Computed values

Cr2Ni5Pt [I4/mmm] by DFT-PBEsol => heat of formation -0.04 eV per atom
monoclinic Sr5MgO6 [C2/m, no. 12], +2% isotropic strain within the (100) plane by r²SCAN+D3(BJ)-ATM => volume 16.2 A^3/atom